{"formula": "LiMg₂InTe₄", "sg": "I-42m, #121", "xc": "a fit to the RPA's screening (on r2SCAN's bands)", "inverse range of the dielectric screening [Å⁻¹]": 1.09}
{"formula": "ilmenite-type CuVO₃", "sg": "R-3, #148", "case": "wavelength: 1000, thickness: 2500, diameter: 30, bias: 5, gap: HSE06, bands: semilocal", "xc": "HSE06, without spin-orbit coupling", "calculated photodiode band gap [eV]": 1.58}
{"formula": "Pd₃B", "sg": "C2/m, #12", "case": "(11-1) surface", "xc": "DFT-r2SCAN", "work function φ [eV]": 4.63}
{"formula": "Na₂MgHf(PO₄)₂(SO₄)", "sg": "Cc, #9", "case": "(010) surface", "xc": "DFT-r2SCAN", "γ_surf [J/m²]": 0.83}
{"formula": "NbVInC", "sg": "P6₃mc, #186", "xc": "DFT-PBEsol", "elastic shear modulus [GPa]": 108, "Young's modulus (Y) [GPa]": 267}
{"formula": "BaAg₄Ga₂", "sg": "Cmmm, #65", "xc": "DFT-r2SCAN", "formation energy per atom [eV/atom]": -0.23}
{"formula": "L12 Fe₃Ni", "sg": "Pm-3m, #221", "case": "j: 1.15, double counting: fixed, bands: r2scan, kelvin: 600", "xc": "r2SCAN+DMFT at 600 K with J = 1.15 eV and a fixed double counting, paramagnetic, with an assumed rate for phonons", "DMFT resistivity in the paramagnetic state at 600 K [uOhm cm]": 102, "paramagnetic DMFT Seebeck coefficient at 600 K [uV/K]": -1}
{"formula": "Sr₂Sn", "sg": "Pnma, #62", "case": "plane: (1 0 0), donors: 5, acceptors: 5, bias: 0.3, permittivity: 101.0", "xc": "Kwant, on bands from HSE06 with spin-orbit coupling", "remark": "with a chosen permittivity of 101", "J_tunnel at 0.3 V reverse bias [log₁₀ of A/cm²]": 2.18, "area-specific tunnel resistance at V = 0 [log₁₀ of Ω cm²]": -1.1, "peak tunnelling current density under forward bias [log₁₀ of A/cm²]": -0.8}